PET-OMat-S (machine-learned potential) run on Co [Fm-3m], (111) surface, 10.0 Å film finished: surface energy = 2.07 J/m² [experiment: Co (Fm-3m): mean surface energy 2.282 J/m² (high temperature, near melting point)]
PBEsol run on O4 Ti1 V1 [P4̄2₁m, No. 113] finished: formation energy = -2.79 eV per atom
SevenNet-l3i5 (machine-learned potential) run on Co1 Hf1 Ni1 Si2 [I4̄m2, No. 119] finished: formation energy = -0.77 eV per atom
PBE run on (112̄0) C2 Si1 Ti1 surface [P3m1, No. 156], 4.8 Å thick finished: work function = 4.17 eV
PBEsol run on CuZr2, (001) film, about 11 Å thick, with Ti for the outermost Zr finished: net magnetic moment = 0.53 μB per atom
MACE-MPA-0 (machine-learned potential) run on Co1 Ni1 Pt2 [I4/mmm, No. 139] finished: shear modulus (Hill average) = 99.05 GPa, Young's modulus (Hill average) = 260.8 GPa, highest zone-centre vibration of the computed cell = 213.8 cm⁻¹, energy of mixing from CoPt and NiPt in the P4/mmm structure = -7.864 meV/atom, Poisson's ratio (Hill average) = 0.317, longitudinal speed of sound in a polycrystal = 4.860 km/s
PBEsol run on (010) Mo2 Nb1 surface [Fmmm, No. 69], 11.3 Å thick finished: calculated band gap = 0.00 eV
r²SCAN run on Sc4InN5 [I4/mmm] finished: formation energy = -1.72 eV per atom
PBE run on Cd1 Te2 Zn1, thin film exposing the (112̄0) face, slab thickness ca. 9 Å, Miller indices {110} in the underlying cubic lattice, S substitution at the outermost Te positions finished: electron affinity = 3.99 eV
PBEsol run on α-cristobalite SiO2 [P43212], (001) surface, 7.0 Å film finished: electron affinity = 4.57 eV [experiment: SiO2 (amorphous): electron affinity 0.9 eV (300 K, approximate)]
PBE+D3(BJ) run on K, thin film exposing the (0001) face, approximately 8 Å thick, with Rb on the outermost K sites finished: density of states within about 0.2 eV of the Fermi level = 0.779 states/eV per atom
PBE run on Ba2OS [P3m1] finished: lattice constant a = 4.612 Å, lattice constant c = 7.552 Å, density = 3.852 g/cm³, mean distance to the nearest neighbour = 2.703 Å, shortest distance between two atoms = 2.555 Å
PBE run on (110) Fe1 S2 Se2 Ti2 surface [C2/m, No. 12], 9.7 Å thick (remark: doubtful) finished: work function = 4.75 eV
SevenNet-l3i5 (machine-learned potential) run on Ga4 S2 Se1 Te1, two-dimensional crystal (remark: doubtful: the cell and its end members may not have kept one structure) finished: energy of mixing from Ga2SeS and Ga2TeS as such sheets = -2.632 meV/atom
PW91 run on Cd1 Ni1 O6 Ti2 [R3, No. 146], Bi_Cd defect, 1-in-4 replacement finished: net spin moment of the cell = 7 μB, largest spin moment on one atom = 1.463 μB
PBEsol run on (111) Mg1 Zr3 surface [Pm3̄m, No. 221], 10.2 Å thick finished: work function = 4.08 eV
PBE run on AuCuSn2 [P-3m1], (10-10) surface, 3.7 Å film finished: work function = 4.32 eV
optB88-vdW run on Mo1 Se4 Ta1 [P6̄m2, No. 187] finished: density of states within about 0.4 eV of the Fermi level = 0.372 states/eV per atom
B3LYP run on Al1 Ga1 In1 Sb3 [Imm2, No. 44], neutral In_Ga defect, supercell of 30 atoms finished: calculated widest gap near the Fermi level = 1.549 eV, calculated gap between filled and empty levels = 1.549 eV
LDA run on (112̄0) WC-type MoP surface, 9.6 Å thick finished: density of states within about 0.2 eV of the Fermi level = 0.916 states/eV per atom
r²SCAN+D3(BJ)-ATM run on As3 Nb4 P1 [Cm, No. 8] finished: density of states within about 0.4 eV of the Fermi level = 0.241 states/eV per atom
HSE06 run on Mg3 O8 Si1 Sn1 Zn1 [R3m, No. 160] finished: calculated band gap = 4.19 eV
PBE run on O1 Zn1, thin film exposing the (101̄0) face, approximately 14 Å thick, with Ni on the outermost Zn sites finished: largest spin moment on one atom = 1.391 μB
LDA run on TiSiN2O [P21] finished: bulk modulus = 104 GPa